DFT results

According to HSE12, ordered Mg0.5Cd0.5S0.5Se0.5(010) (Pm) (6.2 Å thick film) has a VBM depth below vacuum of 6.75 eV. According to GGA-PBEsol, Pt substituting for Ti (3-fold site) in Ti8C5 (R-3m) (1 in 16) has an electronic density of states near the Fermi level (within about 0.4 eV) of 0.528 states/eV per atom. According to vdW-DF2, a (110) film of TiTe4 (about 14 Å thick) has an electronic density of states near the Fermi level (within about 0.2 eV) of 0.298 states/eV per atom. At the r²SCAN level, vanadium incorporated on the Ta sublattice in Mg3TaPd4 (P4/mmm) (1-in-4 replacement) shows a cell length a of 2.963 Å, a cell length c of 14.31 Å, an average bond length at the dopant site (12 nearest neighbors) of 2.828 Å and a per-atom volume change ΔV/V0 of -0.264 %. According to vdW-DF2, Y6FeSn2 (P-62m) (remark: doubtful: it includes the strain energy of another functional's geometry) has a formation enthalpy of -0.29 eV atom⁻¹. According to LDA, Y2S2Se (Immm) has a directionally averaged hole effective mass (harmonic mean) of 0.585 m0, a shear modulus (VRH average) of 27.71 GPa, a Hill-averaged Young's modulus of 71.74 GPa, a Voigt-Reuss-Hill Poisson ratio ν_VRH of 0.294 and a longitudinal sound velocity vl (polycrystalline) of 4.789 km/s. At the HISS level, the (100) surface of BaAg2SiSe2Te2 (C2) (3.7 Å film) shows a VBM depth below vacuum of 6.07 eV. At the GGA-PBEsol level, MnNi2Zn(110) (Fm-3m) (4.0 Å thick film) shows a net magnetic moment μ of 1.14 Bohr magnetons per atom. At the r²SCAN level, the (010) surface of W4Ni3 (Cm) (4.0 Å film) shows a mean nearest-neighbor separation of 2.422 Å, a z_max − z_min of the slab's atomic positions of 2.473 Å and a minimum distance between any two atoms of 2.302 Å. According to r²SCAN, ordered W0.8Mo0.2(100) (I4/m) (7.0 Å thick film) has an E_surf of 3.92 J/m². At the HSE level, Ir3Zn(11-20) (P-6m2) (5.4 Å thick film) (remark: doubtful: it includes the strain energy of another functional's geometry) shows an E_surf of 2.71 J/m². According to GW (G0W0@r2SCAN), Mn incorporated on the As sublattice (MnAs) (6-fold site) in As2Se3 (arsenic(III) selenide) (C2/m) (1-in-12 replacement) has a calculated energy gap between occupied and unoccupied states of 0.503 eV. At the rev-vdW-DF2 level, MnCuSn2S6 (Pm) shows a net magnetic moment μ of 0.43 Bohr magnetons per atom. At the mBEEF level, the neutral Ba vacancy (VBa) (site 1 of 2) in Ba3Ti2MoO9 (P-3m1) (30-site supercell) shows an electronic density of states near the Fermi level (within about 0.4 eV) of 0.253 states/eV per atom. According to GGA-PBEsol, ordered Sb2S1.5Te1.5 (P1) has a cell length a of 7.125 Å, a length of lattice vector b of 7.287 Å and a cell length c of 8.227 Å. At the SevenNet-0 (machine-learned potential) level, CuGaBr4 (I-4) shows a bulk elastic modulus of 6 GPa.